MgSn (P4/mmm), (112) surface by r²SCAN → surface energy σ 0.52 J/m²
Bi3OTe3 (P63/m), (12-32) surface by r2SCAN+rVV10 → surface energy σ 0.38 J/m²